DFT results

Crystal	Space group	System	Functional	Remark	Result
Ti3Cu intermetallic	Pm-3n	-	MACE-MPA-0 (machine-learned potential)	-	lowest zone-center optical phonon frequency (negative if imaginary) 142.3 cm^-1
MoCr7 intermetallic	I4/mmm	biaxial ε∥ = +1%, (001) plane	PBEsol	without LO-TO splitting	highest phonon wavenumber at q = 0 (without LO–TO splitting) 329 cm^-1
InAl4P3Bi2	R3m	same cell size and shape as InAl4P3Sb2	PBEsol	-	calculated band gap 0.00 eV
Ba2Au4ZnGaIn2	C222	+2% biaxial strain in the (001) plane	r²SCAN	-	maximum first-shell Ga–neighbour separation r_max 2.743 Å; out-of-plane strain normal to (001) -3.152 %
Rh10ZnCd intermetallic	I4/mmm	-	LDA	-	density of electronic states g(E) within roughly 0.4 eV on either side of the Fermi level 1.260 states/eV per atom
Co2Sn3Pb intermetallic	Fmm2	-	PET-OMat-S (machine-learned potential)	without LO-TO splitting	highest phonon wavenumber at q = 0 (without LO–TO splitting) 198 cm^-1
indium gallium phosphide In3GaP4	Pmm2	-	r²SCAN	-	lowest zone-center optical phonon frequency (negative if imaginary) 65.61 cm^-1; average lattice thermal conductivity at 300 K 40.94 W m-1 K-1; mean phonon thermal conductivity κph at 300 K, excluding phonon-isotope scattering 41.65 W m-1 K-1
BeCd4Se3Te2	Imm2	pressure: 2 GPa	PBEsol	-	average volume per atom 26.9 A^3/atom
Y7InO12	Pm	-	AK13	-	calculated smallest valence-to-conduction band gap at the same k-point 3.310 eV
MoTi5C4Si2	P3m1	-	SevenNet-l3i5 (machine-learned potential)	-	K0 204 GPa
scandium indium aluminum nitride Sc2InAlN4	C2/m	-	PET-OMat-S (machine-learned potential)	-	formation energy -1.13 eV per atom
HfAlSi	P3212	-	PBEsol	without LO-TO splitting	highest phonon wavenumber at q = 0 (without LO–TO splitting) 323 cm^-1